Computed values

- LuRu2Ga (space group Fm-3m): r²SCAN modulus of elasticity in shear 59 GPa, E 160 GPa
- ZnO/Mg0.375Zn0.625O, strained to Al0.5Ga0.5N (0001): HSE06 + SOC conduction band offset E_c(second layer) − E_c(first layer) 0.511 eV, computed band gap of the first layer 2.44 eV, computed band gap of the second layer 3.31 eV
- SnF3(100) with a NaBr(110) overlayer, coincidence cell 2: r²SCAN+rVV10 with HSE06 band edges valence band offset E_v(film) − E_v(substrate) 0.0708 eV, conduction band offset E_c(film) − E_c(substrate) 1.44 eV
- P63/mmc Cd(0001) on Fm-3m Be2C(111): r²SCAN+rVV10 shortest nearest-neighbour distance across the interface 2.83 Å, interfacial dipole 0.775 eV
- P63/mmc Li3P(10-10) on P43212 SiO2(100): r²SCAN+rVV10 shortest nearest-neighbour distance across the interface 1.85 Å
- Fm-3m BaF2(110) on I-42d AgAlSe2(103), fit 3: r²SCAN+rVV10 with HSE06 band edges valence band offset E_v(film) − E_v(substrate) -2.69 eV, conduction band offset E_c(film) − E_c(substrate) 3.83 eV
- film of cubic TaN(100) on Sc2O3(100): r²SCAN+rVV10 (remark: this method failed a lab check: work of separation) work of separation 1.35 J m-2
- Pnma CaZrO3(100) on F-43m SiGe(110): r²SCAN+rVV10 work of separation 1.98 J m-2, shortest nearest-neighbour distance across the interface 1.69 Å, interfacial dipole -1.61 eV